## tetragonal ruthenium dioxide (RuO2) (P4_2/mnm), rutile-type, pulled along [001] with all other stress components at zero
DFT (PBEsol) results
remark: the same calculation in r2SCAN missed its lab check; in r2SCAN an instability sets in before the peak
ideal tensile strength σ_ideal at the first Cauchy stress maximum: 58.5 GPa

## Sc solute occupying a host-atom site in the Σ5 (210)/[001] symmetric tilt GB of fcc Cu, uniaxial tensile strain along the GB normal at 0 K with fixed transverse dimensions, one scandium atom per 0.14 nm² of GB, bicrystal of 30 sites, 3.6 Å wide at its narrowest, 12 Å between GBs
DFT (PBEsol) results
remark: not checked against measurements; usually a few % past an instability
ideal tensile strength (maximum normal stress): 13.0 GPa

## molybdenum (Mo) (Im-3m), ordered alloy with copper at a site fraction x = 1/16 on the molybdenum sublattice, Mo15Cu (Pm-3m), neutral cell, [100] uniaxial tension with lateral and shear stresses relaxed
RPBE results
remark: not checked against measurements; earlier instabilities weren't tested
ideal tensile strength σ_ideal at the first Cauchy stress maximum: 21.6 GPa
ε_eng at peak tensile stress: 12.5 %
change in ideal tensile strength relative to the pure host: -21.0 %